First-principles data

* (F_S–V_S) pair, both in one S plane, in free-standing trigonal-prismatic (2H) monolayer MoS2: rev-vdW-DF2 (remark: not checked against measurements) binding energy Eb (positive means attraction) for neutral defects 0.29 eV
* CH3N(CH2)CH2 adsorbate on Ni(111): optB88-vdW//rev-vdW-DF2 (remark: the same calculation in rev-vdW-DF2 missed its lab check) formation energy referenced to gas-phase CH4, NH3 and H2 2.54 eV
* clean Ru(0001) surface, reaction Hf(OtBu)4 → Hf(OtBu)3* + OtBu* (Hf(OtBu)4 = tetrakis(tert-butoxo)hafnium), 1.57 nm² periodic slab model: optB88-vdW//r²SCAN+rVV10 (remark: not checked against measurements) reaction energy to the adsorbed products relative to the separated reactants (annealed surface) -2.72 eV
* otherwise saturated Cl/Si(001)-(2×1) surface, reaction CH3* + H* → CH4(g) (recombinative desorption) at the two atoms of one dimer (Si-CH3 and Si-H), computational cell spanning 2.36 nm^2: r²SCAN+rVV10 (remark: the reference surface relaxed to a lower form) change in outward dipole moment per cell from the initial surface to the transition state 0.10 e Å, q_Hirshfeld(reacting H) at the TS 0.04 e, q_Hirshfeld(reacting C) at the TS -0.14 e, μ_after − μ_before for the surface in this step (per cell, outward component, without any gaseous product) -0.14 e Å
* gaseous SiF2Br2, name: dibromodifluorosilane: binary-encounter-Bethe (BEB) theory on Hartree-Fock orbitals with an ωB97M-V threshold (remark: not checked against measurements) total electron impact ionisation cross-section at 100 eV 10.7 Å², total electron impact ionisation cross-section at 200 eV 8.62 Å², total electron impact ionisation cross-section at 500 eV 5.17 Å², total electron impact ionisation cross-section at 1000 eV 3.16 Å²
* IGZO (R3m, rhombohedral), Sb-for-In substitution (SbIn), ordered approximant, net defect charge +2 e: PBEsol (partly with r²SCAN force constants) + T-matrix (remark: not checked against measurements; the defect's scattering is probably a little low; a weak resonance can come from the cell's size; the real, disordered material conducts heat much less well) frequency of resonant phonon scattering 2.4 THz
* hydroxylated α-Al2O3(0001) slab carrying 15.3 bridging OH groups per square nanometer of surface, intact adsorbed BBr3, adsorbate coverage of 0.73 per nm²: r²SCAN on r²SCAN+rVV10 geometries (remark: a bond of the surface opens) change in vacuum level on adsorption (after minus before) 1.32 eV
* a-In-Zn-O (cation ratio In:Zn = 1:1), O atom (bonded to 4 In; 2.48 Å from the defect) at an O vacancy holding two H (charge +2; as one H on metal and a hydroxyl; the missing O was bonded to 4 In; nearest metals In at 1.9 Å, In at 2.2 Å, In at 2.3 Å, In at 2.3 Å and Zn at 3.5 Å): r2SCAN (remark: such values missed their lab check; a learned potential made the glass) electric quadrupole coupling constant C_Q of the O-17 nucleus -1.86 MHz, quadrupole asymmetry parameter η 0.53
* (101)-oriented α-cristobalite SiO2 with 4.9 × 10¹⁴ surface Si-CH3 groups/cm², surface Si atom (bonded to 3 O and C; 2.2 Å below the surface's top heavy atom; one of 4 alike): r²SCAN on r²SCAN+rVV10 geometries ground-state Bader charge of Si 3.13 e, Q_Bader of Si (final state, incl. core-hole charge) 3.04 e
* single C adatom on clean AlN(10-10): PBEsol (remark: the same calculation in r2SCAN+rVV10 missed its lab check on barriers) ΔE_hop, easy direction 1.942 eV, hopping diffusion barrier along the second easiest direction 2.382 eV
* amorphous phase of In-Ga-Zn-O with 5:1:3 cation stoichiometry, Zn atom (neighbours O at 1.93, 2.02 and 2.06 Å; H at 1.64 Å; nearest metal Zn at 2.74 Å; 1.64 Å from the defect) at an O vacancy holding one H (charge +1; as H on metal; the missing O was bonded to 2 In and 2 Zn; nearest metals Zn at 1.7 Å, In at 2.5 Å, In at 2.7 Å, Zn at 2.8 Å and Ga at 3.1 Å): HSE06 on r²SCAN geometries (remark: such values missed their lab check; a learned potential made the glass; includes a lasting rearrangement of the glass; the sign means little, as η is near 1) nuclear quadrupole coupling constant C_Q of ⁶⁷Zn 24.6 MHz, quadrupole asymmetry parameter η 0.91
* the gas-phase dissociative ionization e⁻ + MoO2(OMe)2 → MoO2(OMe)⁺ + OCH3 + 2 e⁻: ωB97M-V//ωB97X-D3(BJ) (remark: not checked against measurements) thermodynamic threshold (T = 0 K) 12.72 eV
* clean Mo(110) surface, reaction [C4H9O3P]H* + HfCl4 → [C4H9O3P]HfCl3* + HCl at a full inhibitor layer of butylphosphonic acid (bound by BuPO3H2 → PC4H10O3* + ½ H2; 5.9 per nm²), less one molecule per cell,, A = 1.54 nm², P = 10 Pa: transition-state theory on optB88-vdW//r²SCAN+rVV10 (remark: not checked against measurements; a higher saddle may lie on the way; a lower path may exist; the reference layer relaxed to a lower form; with estimated vibrations) log10(r_net / s⁻¹) per site at 150 °C, competing reactions neglected -23.3, log10(r_net / s⁻¹) per site at 250 °C, competing reactions neglected -18.9, log10(r_net / s⁻¹) per site at 350 °C, competing reactions neglected -15.9
* one Sr atom on free-standing pristine monolayer 1H-MoSe2, where it lands: r²SCAN+rVV10 electrons lost by Sr according to Bader charge analysis 1.11 e, shortest Sr-Se distance 3.03 Å
* gas-phase dissociative ionization e⁻ + Mo(NtBu)2Cl → Mo(NtBu)2 + Cl⁺ + 2 e⁻: B2GP-PLYP-D3(BJ)//ωB97X-D3(BJ) (remark: not checked against measurements; spin-contaminated; a ground state's spin is unsure) thermodynamic threshold (T = 0 K) 17.70 eV
* wurtzite AlN with Mg on 8.33% of the cation sites and V on 4.17% of the cation sites, stress-free, one quasi-random Al42Mg4V2N48 cell, single domain: r²SCAN+rVV10 (remark: not checked against measurements) elastic constant C11 375 GPa, elastic constant C12 136 GPa, elastic constant C13 111 GPa, elastic constant C33 338 GPa, elastic constant C44 113 GPa
* amorphous phase of In-Ga-Zn-O with 3:1:2 cation stoichiometry, In atom (bonded to 6 O at 2.10 to 2.30 Å), defect-free, melt-quenched sample 7: LAK on r²SCAN geometries (remark: such values missed their lab check, which had only other elements; a learned potential made the glass) C_Q(¹¹⁵In) 158 MHz
* NH2/NH-terminated amorphous Si3N4 (4.3 NH2/nm², 4.3 NH/nm²), reaction [C2H3O2]* + MoO2Cl2 → Cl* + [C2H3O2]MoO2Cl at a full inhibitor layer of acetic acid (bound by AcOH + NH2* → C2H3O2* + NH3; 4.3 per nm²), 1.16 nm² periodic slab model: optB88-vdW//r²SCAN+rVV10 (remark: not checked against measurements; its edge-sharing tetrahedra may be unusually reactive; one patch of a glass that a learned potential made; the slab has a lower form) reaction energy from the separated reactants to the separated products 0.47 eV
* amorphous In2O3 (a-In2O3), 12 O atoms (those within 4 Å of the defect) at an O vacancy (charge 0; the missing O was bonded to 3 In; nearest metals In at 1.9 Å, In at 2.4 Å, In at 3.1 Å, In at 3.7 Å and In at 3.8 Å): r2SCAN (remark: not checked against measurements; a learned potential made the glass; the structure isn't a minimum in HSE06; it may ionize in a larger cell; includes a lasting rearrangement of the glass) mean initial-state ΔEB(O 1s) relative to the same atoms with no defect -0.06 eV
* oxygen vacancy in amorphous mixed Ga–Zn oxide, metal ratio Ga:Zn = 1:2, 156-atom model no. 7: r2SCAN (remark: a learned potential made the glass; not checked against measurements; corrected for the glass's own relaxation) percolation threshold energy for long-range hopping above the most stable site, charge state +2 1.45 eV
* bare C54-TiSi2(001), Si atom (in Cl3Si; bonded to 3 Cl, and to Si of the surface) of reacted SiCl4 (split into Cl3Si (on Si and Ti) and Cl (on Ti)), coverage 0.64 per nm²: r²SCAN on r²SCAN+rVV10 geometries (remark: the thin slab distorts; the surface is metastable, as it has a lower form; other products may be lower) ground-state Bader charge of Si 1.53 e, Q_Bader of Si (final state, incl. core-hole charge) 0.90 e, increase in the adsorbate's Bader electron population with the core hole (an overestimate of the charge transfer) 0.89
* reaction Ti(NH2)4⁺(g) → Ti(NH2)3⁺(g) + NH2(g): ωB97M-V//ωB97X-D3(BJ) (remark: not checked against measurements) energy of dissociation at 0 K 1.89 eV
* gas-phase dissociation ZnCl2(NCMe) → ZnCl2 + MeCN, NCMe: acetonitrile: B2GP-PLYP-D3(BJ)//ωB97X-D3(BJ) (remark: not checked against measurements) bond dissociation energy D_0 0.65 eV
* clean Ge(001)-2×1, reaction Sn (adatom) + Ge (top layer) → Sn (top layer) + Ge (adatom) (an adatom's exchange into the top layer), 2.56 nm² cell: HSE06-D3(BJ)//r²SCAN+rVV10 (remark: not checked against measurements; its electronic state is in doubt) activation barrier 0.64 eV, reverse barrier height Eb,rev 0.42 eV
* gaseous FeCpH(CO)2, name: dicarbonyl(cyclopentadienyl)hydridoiron: ωB97M-V without VV10//ωB97X-D3(BJ) μ_tot 2.53 D
* polar orthorhombic (Pca21) Hf0.5Zr0.5O2 with Sc on 12.5% of the cation sites and Nb on 12.5% of the cation sites, stress-free, one quasi-random Hf12Zr12Sc4Nb4O64 cell, lowest unconstrained path found for polarization reversal in 32 formula units: HSE06 on r²SCAN+rVV10 geometries (remark: not checked against measurements) polarization switching barrier 41.1 meV per formula unit
* an isolated pair of neutral Ne and K atoms, lowest electronic state found, relative to the separate atoms: scalar-relativistic Hartree-Fock (remark: not checked against measurements) interaction energy ΔE_int at 0.4 Å 916.6 eV, interaction energy ΔE_int at 0.45 Å 694.5 eV, interaction energy ΔE_int at 0.5 Å 519.3 eV, interaction energy ΔE_int at 0.6 Å 290.3 eV, interaction energy ΔE_int at 0.7 Å 170.7 eV, interaction energy ΔE_int at 0.8 Å 107.0 eV
* clean NiSi(010) (Pnma setting, b the shortest axis), Cl atom (bonded to Si of the surface) of reacted SiMe3Cl (split into C3H9Si (on Si) and Cl (on Si)), adsorbate coverage of 0.89 per nm²: PBEsol ΔSCF on r²SCAN+rVV10 geometries (remark: not checked against measurements; the thin slab distorts; the surface is metastable, as it has a lower form; other products may be lower) core-level Cl 2p3/2 binding-energy shift (relative to Cl bonded to Si in gaseous SiMe3Cl, after adding the adsorbate-free surface's work function) -1.89 eV
* pristine MgO (100) facet, N atom (bonded to 2 C and Hf) of intact adsorbed Hf(NMe2)4, adsorbate coverage of 0.71 per nm²: HSE06 ΔSCF on r²SCAN+rVV10 geometries (remark: its lab check passed, but had no case like this) N 1s BE (vs. E_vac of the adsorbate-free surface, one-point calibration to experiment) 401.91 eV
* amorphous phase of In-Ga-Zn-O with 1:3:2 cation stoichiometry, O atom (of a hydroxyl; neighbours Zn at 2.01 Å (which has 4 O), Ga at 2.03 Å (4 O); H at 0.984 Å; 0.98 Å from the defect) at interstitial H (charge -1; as a hydroxyl; nearest metals Zn at 2.6 Å, Ga at 2.6 Å, Ga at 2.7 Å, In at 3.3 Å and In at 3.3 Å): LAK on r²SCAN geometries (remark: such values missed their lab check; a learned potential made the glass; metals trap two of the electrons, and in HSE06 such forms are almost never as stable as charge +1) electric quadrupole coupling constant C_Q of the O-17 nucleus -5.72 MHz, quadrupole asymmetry parameter η 0.55
* amorphous In-Ga-Zn oxide (In:Ga:Zn = 3:2:1), O atom (bonded to 3 In and 1 Ga; 3.32 Å from the defect) at an O vacancy (charge 0; the missing O was bonded to 2 In and 1 Ga; nearest metals In at 1.8 Å, In at 2.3 Å, Ga at 2.6 Å, Ga at 3.0 Å and Ga at 3.3 Å): HSE06 on r²SCAN geometries (remark: such values missed their lab check; a learned potential made the glass; it may ionize in a larger cell) electric quadrupole coupling constant C_Q of the O-17 nucleus -3.52 MHz
* substitutional Sn on the Ni site at the Σ3 (112)[1-10] symmetric tilt grain boundary of CsCl-type NiAl, 1 solute atom per 0.80 nm²: PBEsol (remark: not checked against measurements) segregation energy at the most stable site, relative to a substitutional site in bulk NiAl (negative = favorable segregation) -0.73 eV